Crystal & System & Functional & Remark & Base-10 logarithm of the per-site net rate in s⁻¹ at 250 °C, assuming no competing reactions & Base-10 logarithm of the per-site net rate in s⁻¹ at 400 °C, assuming no competing reactions & Base-10 logarithm of the per-site net rate in s⁻¹ at 550 °C, assuming no competing reactions \\
\hline
amorphous SiO$_{2}$ with 4.1 OH per 100 Å² of surface & reaction MoOF4 → MoOF3* + F* at a full inhibitor layer of bis(dimethylamino)dimethylsilane (bound by SiMe2(NMe2)2 + H* → SiC4H12N* + C2H7N; 2.1 per nm²), 1.45 nm² cell, gas at 10 Pa & transition-state theory on HSE06-D3(BJ)//r²SCAN+rVV10 & not checked against measurements; a product has no bond to the surface, and might desorb; from a constrained structure, not a true saddle; one patch of a glass that a learned potential made; the product can fall back, so it assumes a further step that takes 1 s; the slab has a lower form; with estimated vibrations & -8.6 & -8.1 & -9.2 \\